Computed values

compound	space group	theory	result
MgTi2O4	P1	r2SCAN+U	elastic modulus c$_{44}$ 83.4 GPa; elastic modulus c$_{55}$ 79.5 GPa; elastic modulus c$_{66}$ 24.2 GPa; elastic modulus c$_{14}$ -0.3 GPa; elastic modulus c$_{15}$ -0.2 GPa; elastic modulus c$_{16}$ 1.9 GPa
monoclinic Br6 K2 La1 Na1	P2$_1$/c, no. 14	r2SCAN+rVV10 shifted to the HSE06 gap	long-wavelength index of refraction 1.72; high-frequency relative permittivity 2.94; index of refraction at 589 nm 1.75; birefringence Δn at long wavelengths 0.006; birefringence value (Δn) at λ = 589 nm 0.007; V$_d$ 35
SrPd2As2	I4/mmm	r2SCAN	resistivity × MFP, worst axis 48.3 ×10⁻¹⁶ Ω m²
monoclinic Co1 Hf1 Rb1 S3	P2$_1$/m, no. 11	r2SCAN	electron effective mass 0.70 mₑ